First-principles data

compound; system; functional; remark; I_IR per cell (E ⊥ surface) [km/mol]
amorphous SiO₂ with 4.1 OH/nm²; band of the O-H stretch of weakly hydrogen-bonded OH bonded to Si (one mode per cell) at the reacting site after the step O-H* + O-Hf(NEtMe)3* → (O)2Hf(NEtMe)2* + HNEtMe (earlier: Hf(NEtMe)4 binds at O-H and loses NEtMe as HNEtMe), 1.5 nm² per periodic cell; rev-vdW-DF2; "not checked against measurements; one small patch, and a learned potential made the glass; the product may have lower forms"; 0.9